GGA-PBEsol run on tetragonal Ba1 O6 Sn1 Sr1 Ti1 (I4̄) finished: effective mass of electrons = 0.55 m_0
HSE06@PBE run on Mg2PBr (R3m), (11-20) surface, 12.7 Å film finished: calculated electronic band gap = 1.73 eV
GGA-PBE run on trigonal As1 Ga2 P1 (P3m1) finished: lattice parameter along the a axis = 3.964 Å, c-axis length = 6.536 Å, density = 4.581 g/cm^3, mean NN distance = 2.415 Å, average distance d_avg from P to the 4 nearest atoms = 2.410 Å
GGA-PBEsol run on rhombohedral As2 Ga1 In4 P3 (R3m), (112̄0)-oriented surface, d_slab = 8.3 Å finished: electron affinity (EA) = 3.96 eV